First-principles data

With r²SCAN, we obtain for an O atom (bonded to 3 In and 1 Zn; 3.32 Å from the defect) at an O vacancy holding two H (charge 0; as two H on metals; the missing O was bonded to 2 In and 2 Ga; nearest metals Ga at 1.8 Å, In at 2.1 Å, Ga at 2.4 Å, In at 2.5 Å and In at 3.6 Å) in amorphous InGaZnO₄ generated with a cooling rate of 270 K/ps (remark: not checked against measurements; a learned potential made the glass; with the core hole its sign may differ) an O 1s binding energy shift without final-state effects, relative to the O average in the defect-free film of 0.41 eV and an initial-state O 1s core-level binding energy shift relative to the same atom in the defect-free structure of 0.12 eV. With r²SCAN, we obtain for an O atom (bonded to 1 In and 2 Ga; 2.89 Å from the defect) at an O vacancy holding one H (charge +1; as H on metal; the missing O was bonded to 3 In and 1 Ga; nearest metals Ga at 1.8 Å, In at 2.3 Å, In at 2.4 Å, Ga at 3.2 Å and In at 3.3 Å) in a-InGaO (In:Ga = 1:1) (remark: not checked against measurements; a learned potential made the glass; without the cell's charged background, about 0.2 eV higher per unit of positive charge; with the core hole its sign may differ) an O 1s binding energy shift without final-state effects, relative to the O average in the defect-free film of 0.11 eV and an initial-state O 1s core-level binding energy shift relative to the same atom in the defect-free structure of -0.24 eV. With r²SCAN, we obtain for an O atom (bonded to 2 In and 1 Zn; to 3 In and 1 Zn without the defect; 2.16 Å from the defect) at an O vacancy (charge +2; the missing O was bonded to 3 In and 2 Zn; nearest metals Zn at 2.2 Å, In at 2.4 Å, In at 2.4 Å, Zn at 2.4 Å and In at 2.6 Å) in a-InZnO (In:Zn = 1:2) (remark: not checked against measurements; a learned potential made the glass; without the cell's charged background, about 0.2 eV higher per unit of positive charge; with the core hole its sign may differ) an O 1s binding energy shift without final-state effects, relative to the O average in the defect-free film of 0.32 eV and an initial-state O 1s core-level binding energy shift relative to the same atom in the defect-free structure of 0.40 eV. Calculations on an O atom (bonded to 1 In, 1 Ga and 1 Zn; 2.79 Å from the defect) at an O vacancy (charge +2; the missing O was bonded to 1 In, 1 Ga and 2 Zn; nearest metals In at 2.2 Å, Zn at 2.6 Å, Zn at 2.8 Å, Ga at 2.9 Å and Zn at 3.0 Å) in amorphous In-Ga-Zn-O (In:Ga:Zn = 5:1:6) with r²SCAN (remark: not checked against measurements; a learned potential made the glass; the structure isn't a minimum in HSE06; without the cell's charged background, about 0.2 eV higher per unit of positive charge; with the core hole its sign may differ) yield an O 1s binding energy shift without final-state effects, relative to the O average in the defect-free film of -0.18 eV and an initial-state O 1s core-level binding energy shift relative to the same atom in the defect-free structure of -0.02 eV. With r²SCAN, we obtain for an O atom (bonded to 4 In; 3.49 Å from the defect) at interstitial H (charge -1; as H on metal; nearest metals Zn at 1.6 Å, In at 2.1 Å, In at 3.1 Å, In at 3.6 Å and Zn at 3.6 Å) in a-InZnO (In:Zn = 2:1) (remark: not checked against measurements; a learned potential made the glass; usually not the lowest form at this charge; without the cell's charged background, about 0.2 eV higher per unit of positive charge; with the core hole its sign may differ) an O 1s binding energy shift without final-state effects, relative to the O average in the defect-free film of -0.17 eV and an initial-state O 1s core-level binding energy shift relative to the same atom in the defect-free structure of -0.15 eV. Calculations on an O atom (bonded to 4 In; 2.92 Å from the defect) at an O vacancy (charge +2; the missing O was bonded to 1 In, 1 Ga and 2 Zn; nearest metals Zn at 1.9 Å, In at 2.4 Å, Zn at 2.8 Å, Ga at 2.8 Å and Ga at 3.6 Å) in amorphous In-Ga-Zn-O (In:Ga:Zn = 2:1:1) with r²SCAN (remark: not checked against measurements; a learned potential made the glass; includes a lasting rearrangement of the glass; without the cell's charged background, about 0.2 eV higher per unit of positive charge; with the core hole its sign may differ) yield an O 1s binding energy shift without final-state effects, relative to the O average in the defect-free film of 0.26 eV and an initial-state O 1s core-level binding energy shift relative to the same atom in the defect-free structure of 0.31 eV. Calculations on an O atom (bonded to 4 In; 3.58 Å from the defect) at interstitial H (charge -1; as a hydroxyl; nearest metals Zn at 2.3 Å, Zn at 2.5 Å, In at 2.6 Å, In at 2.6 Å and In at 2.9 Å) in amorphous In-Ga-Zn-O (In:Ga:Zn = 3:1:2) with r²SCAN (remark: not checked against measurements; a learned potential made the glass; it may ionize in a larger cell; metals trap two of the electrons, and in HSE06 such forms are almost never as stable as charge +1; without the cell's charged background, about 0.2 eV higher per unit of positive charge; with the core hole its sign may differ) yield an O 1s binding energy shift without final-state effects, relative to the O average in the defect-free film of -0.07 eV and an initial-state O 1s core-level binding energy shift relative to the same atom in the defect-free structure of 0.18 eV. Calculations on an O atom (bonded to 4 Zn; 3.36 Å from the defect) at an O vacancy holding two H (charge +2; as one H on metal and a hydroxyl; the missing O was bonded to 1 Ga and 3 Zn; nearest metals Ga at 1.7 Å, Zn at 2.0 Å, Zn at 2.1 Å, Zn at 2.4 Å and Ga at 3.3 Å) in amorphous In-Ga-Zn-O (In:Ga:Zn = 1:3:6) with r²SCAN (remark: not checked against measurements; a learned potential made the glass; includes a lasting rearrangement of the glass; without the cell's charged background, about 0.2 eV higher per unit of positive charge; with the core hole its sign may differ) yield an O 1s binding energy shift without final-state effects, relative to the O average in the defect-free film of 0.10 eV and an initial-state O 1s core-level binding energy shift relative to the same atom in the defect-free structure of 0.19 eV. With r²SCAN, we obtain for an O atom (neighbours Ga at 1.81 Å (which has 4 O), In at 2.11 Å (5 O), In at 2.34 Å (5 O); 2.06 Å from the defect) at an O vacancy (charge +2; the missing O was bonded to 1 In, 1 Ga and 1 Zn; nearest metals Zn at 1.7 Å, Ga at 2.0 Å, In at 2.3 Å, Ga at 2.6 Å and Ga at 2.8 Å) in amorphous In-Ga-Zn-O (In:Ga:Zn = 1:3:2) (remark: not checked against measurements; a learned potential made the glass; without the cell's charged background, about 0.2 eV higher per unit of positive charge; with the core hole its sign may differ) an O 1s binding energy shift without final-state effects, relative to the O average in the defect-free film of 0.63 eV and an initial-state O 1s core-level binding energy shift relative to the same atom in the defect-free structure of 1.17 eV. Calculations on an O atom (bonded to 1 Ga and 3 Zn; 3.88 Å from the defect) at an O vacancy (charge 0; the missing O was bonded to 1 Ga and 3 Zn; nearest metals Ga at 1.4 Å, Zn at 1.7 Å, Zn at 2.0 Å, Zn at 2.2 Å and In at 2.9 Å) in amorphous In-Ga-Zn-O (In:Ga:Zn = 1:1:2) with r²SCAN (remark: not checked against measurements; a learned potential made the glass; with the core hole its sign may differ) yield an O 1s binding energy shift without final-state effects, relative to the O average in the defect-free film of 0.43 eV and an initial-state O 1s core-level binding energy shift relative to the same atom in the defect-free structure of 0.10 eV. Calculations on an O atom (bonded to 1 In and 2 Ga; to 2 In and 2 Ga without the defect; 2.44 Å from the defect) at an O vacancy holding two H (charge +2; as one H on metal and a hydroxyl; the missing O was bonded to 1 In and 3 Ga; nearest metals Ga at 1.9 Å, Ga at 2.2 Å, Ga at 2.3 Å, In at 2.5 Å and Ga at 3.6 Å) in a-InGaO (In:Ga = 1:5) with r²SCAN (remark: not checked against measurements; a learned potential made the glass; without the cell's charged background, about 0.2 eV higher per unit of positive charge; with the core hole its sign may differ) yield an O 1s binding energy shift without final-state effects, relative to the O average in the defect-free film of 0.86 eV and an initial-state O 1s core-level binding energy shift relative to the same atom in the defect-free structure of 0.46 eV.